Compound	Space group	Functional	Shear modulus of elasticity [GPa]	Modulus of elasticity in tension [GPa]
K4MgTi3S8	R-3m	r2SCAN	35	88